Simulation summary

[HSE06-D3(BJ)//r2SCAN+rVV10] (100) surface of β-ZrF4 with one ZrF4 unit added, reaction Zr* + 4 F* + CH3OH(g) → ZrF3(OCH3)(g) + HF(g) at the added Zr atom (originally bonded to 6 F), 1.54 nm² slab cell (remark: r2SCAN+rVV10 missed its lab check on which materials etch): overall reaction energy per atom removed = 1.96 eV